Within HSE06, B_{Sr} in orthorhombic SBT (Cmc2_1) is found to have a distance from the B atom to its nearest neighbour, O (charge +1) of 1.36 Å and a displacement of the B atom from the lattice site (charge +1) of 1.61 Å. B_{O} in wurtzite zinc(II) oxide (P6_3mc) was studied in DD-RSH-CAM (remark: this charge state isn't settled), where its distance from the B atom to its nearest neighbour, O (charge +5) equals 1.37 Å, its displacement of the B atom from the lattice site (charge +5) equals 3.07 Å and its displacement of the B atom from the lattice site (charge +3) equals 3.10 Å. Within r2SCAN, B on O's site in Zn2SnO4 (P4122) (on the 8d site with 2 Zn + 2 Sn neighbours at a mean 2.11 Å) (remark: this charge state isn't settled) is found to have a distance from the B atom to its nearest neighbour, O (charge +1) of 1.38 Å and a displacement of the B atom from the lattice site (charge +1) of 2.22 Å.